Crystal; Space group; Case; Functional; Remark; Formation energy [eV/atom]; observed
ordered In₀.₅Ga₀.₅Se; R3m; -; LDA; -; -0.50; -
WTiC2; R-3m; -; r2SCAN; doubtful: it includes the strain energy of another functional's geometry; -0.56; -
Rh2P; Fm-3m; -; r2SCAN; doubtful: it includes the strain energy of another functional's geometry; -0.79; -
CaCuP; P6₃/mmc; -; PBEsol; -; -0.90; -
WSSe; P3m1; 2D form, thickness 1 layer; PBEsol; doubtful: it includes the strain energy of another functional's geometry; -0.73; -
full-Heusler NbFe₂Al; -; -; PBEsol; doubtful: it includes the strain energy of another functional's geometry; -0.43; -
α-TiNI; -; 2D form, thickness 1 layer; PBE+D3(BJ); -; -1.30; -
Ni2Pt2GeSi3; Pm; -; PBE; -; -0.52; -
Ga₃PAs₂; P6₃mc; -; PBE; doubtful: it includes the strain energy of another functional's geometry; -0.33; -
ordered InTe₀.₅Se₀.₅; R3m; 2D form, thickness 1 layer; MACE-MPA-0+D3(BJ) (machine-learned potential); -; -0.30; -
Pb₂BiSb₃O₆S₆; P1; -; LAK; doubtful: it includes the strain energy of another functional's geometry; -0.86; -
ferroelectric orthorhombic HfO₂; -; -; r2SCAN; doubtful: it includes the strain energy of another functional's geometry; -3.90; HfO2 (monoclinic, P21/c): formation enthalpy -1144.7 kJ/mol (298 K)
ordered TiSi₀.₅Ge₀.₅; Cmmm; -; TPSS; doubtful: it includes the strain energy of another functional's geometry; -0.57; -
ordered In₀.₂₅Ga₀.₇₅Sb; P4̄3m; -; WC; -; -0.10; -
ordered Cd₀.₇₅Hg₀.₂₅Se₀.₇₅S₀.₂₅; Pm; -; PBE+D3(BJ); doubtful: it includes the strain energy of another functional's geometry; -0.46; -
ordered Sb₂Se₁.₅Te₀.₂₅S₁.₂₅; -; 2D form; PET-OMat-S (machine-learned potential); -; -0.23; -